Simulation summary

formula; system; theory; remark; result
hexagonal GaN; P_{N}-Be_{i} pair, charge +1, spin 1/2, about Cs symmetry, nucleus: N with 4 Ga at 1.93 to 1.95 Å, 2.89 Å from the atom with the most spin; HSE; this charge is never the stable one; "isotropic part of the nitrogen-14 hyperfine tensor 46.5 MHz; ¹⁴N anisotropic hyperfine constant b (A∥ = a + 2b) 3.05 MHz; ¹⁴N nuclear quadrupole coupling constant -0.22 MHz; electric field gradient asymmetry parameter 0.74; Voronoi spin population of the atom 0.073 electrons; PAW-sphere s spin population of the atom 0.015 electrons"
wurtzite AlN; Ge_{Al}-Hf_{Al} pair, charge -1, spin 1/2, about Cs symmetry, nucleus: N with 4 Al at 1.89 to 1.91 Å, 3.5 Å from the atom with the most spin, mean of 2 alike; DD-PBE0 on HSE06 geometries; -; "isotropic part of the nitrogen-14 hyperfine tensor 6.35 MHz; ¹⁴N anisotropic hyperfine constant b (A∥ = a + 2b) 0.54 MHz; ¹⁴N nuclear quadrupole coupling constant 0.17 MHz; Voronoi spin population of the atom 0.022 electrons"
zinc-blende BN; Si_{B} center, charge 0, spin 1/2, about C3v symmetry, nucleus: N with 4 B at 1.57 Å, 2.99 Å from the atom with the most spin, mean of 3 alike; r2SCAN on HSE06 geometries; "this charge is never the stable one; the cell is far too small for this state; in a test radical the isotropic part was over 25% off the all-electron value"; "isotropic part of the nitrogen-14 hyperfine tensor 17.2 MHz; ¹⁴N anisotropic hyperfine constant b (A∥ = a + 2b) 0.03 MHz"